When a free-standing [100] nanowire (d = 0.98 nm) of orthorhombic platinum silicide (space group Pnma) (wire stoichiometry Pt₁₄Si₁₄, 28 atoms in the 1D unit cell) is calculated with r2SCAN (remark: partly reconstructed from the ideal cut), the average bond length change upon relaxation from the ideal cut is -1.6 % and the largest center-to-center distance between atoms across the nanowire is 9.0 Å.

We ran r2SCAN on a free-standing [110] nanowire (d = 0.95 nm) of cubic ScAl₂ (space group Fd-3m) (wire stoichiometry Al₁₄Sc₇, 21 atoms in the 1D unit cell) (remark: magnetic here, unlike the bulk, perhaps spuriously) and found that its average bond length change upon relaxation from the ideal cut is -1.4 % and its largest center-to-center distance between atoms across the nanowire is 8.2 Å.